Computed values

the gas-phase reaction Sc(NHMe)3 → Sc(NHMe)2 + NHMe was studied in a collision-limit estimate on ωB97M(2)//PBE0-D3(BJ) (remark: not checked against measurements), where its log₁₀ of the upper-bound high-pressure-limit rate coefficient in s⁻¹ at 200 °C equals -23.6, its log₁₀ of the upper-bound high-pressure-limit rate coefficient in s⁻¹ at 300 °C equals -16.2 and its log₁₀ of the upper-bound high-pressure-limit rate coefficient in s⁻¹ at 400 °C equals -11.0. Within a collision-limit estimate on r2SCAN-D4//PBE0-D3(BJ), the gas-phase reaction Ta(OH)5 → Ta(OH)4 + OH (remark: not checked against measurements) is found to have a log₁₀ of the upper-bound high-pressure-limit rate coefficient in s⁻¹ at 200 °C of -32.9, a log₁₀ of the upper-bound high-pressure-limit rate coefficient in s⁻¹ at 300 °C of -23.9 and a log₁₀ of the upper-bound high-pressure-limit rate coefficient in s⁻¹ at 400 °C of -17.6.